crystal, system, functional, remark, distance from the attacked Al to the leaving O [Å], distance from the attacked Al to the molecule's N [Å], distance from the molecule's N to the transferred H [Å], distance from the leaving O to the transferred H [Å]
Al2O3 glass, "reaction Al-O + NH3 → Al-NH2 + H-O of one molecule with one Al-O bond, unreacted molecule adjacent to a 1.88 Å bond picked for a low-energy TS, target Al 5-fold coordinated by O, leaving O 3-fold by Al at 94° and 131° to the bond", r²SCAN+rVV10, a learned potential made the glass; other bonds change too, 1.91, 3.15, 1.03, 1.99